Calculated properties

r2SCAN+rVV10 gives a surface O atom (bonded to 2 Al, and to Al of the adsorbate; accepting an H bond from O; level with the adsorbate-free surface's top heavy atom; one of 2 alike) beside the adsorbed product of the step O-H* + O-AlEt2* → (O)2AlEt* + C2H6 (earlier: AlEt3 monomer binds at O-H and loses Et as C2H6) on hydroxyl-terminated α-Al₂O₃(0001) at a bridging OH coverage of 15.3 nm⁻² (surface concentration Γ = 0.73 nm⁻²) (remark: the product may have lower forms) a shortest bond length O-Al of 1.77 Å, a longest bond length O-Al of 1.95 Å, a bond length O-Al (to the adsorbate) of 1.75 Å and a hydrogen-bond length from H to its acceptor (accepted from O) of 2.20 Å.